Computed values

Formula; Case; Functional; Remark; Gibbs energy of reaction at 25 °C [kJ/mol]
transformation of HCl plus GeH(OH)(SiH3)2 into H2O plus GeHCl(SiH3)2 under aqueous conditions; in pure water, 1 M undissociated molecules, continuum solvation only; ωB97M-V/C-PCM//B3LYP-D4; checked against only a few measurements; -54.6
transformation of S(O)2(OH)(OOH) plus SiH2(OH)(SbH2) into H2SO4 plus SiH2(OH)(OSbH2) under aqueous conditions; in pure water, 1 M undissociated molecules, continuum solvation only; PBE0-D3(BJ)/SMD//B3LYP-D4; checked against only a few measurements; -423.1
aqueous-phase reaction of Si(CH3)2(OSiH3)(CH2CH2CF3) with H3PO4 to form Si(CH3)2(CH2CH2CF3)(OP(O)(OH)2) and SiH3(OH); in pure water, 1 M undissociated molecules, continuum solvation only; LC-ωPBE-D3(BJ)/SMD//B3LYP-D4; checked against only a few measurements; 2.2
aqueous reaction B(NH2)2(NHB(NH2)2) + H3PO4 → B(NH2)3 + P(O)(OH)2(OB(NH2)2); in pure water, 1 M undissociated molecules, continuum solvation only; LC-ωPBE-D3(BJ)/SMD//B3LYP-D4; checked against only a few measurements; -51.7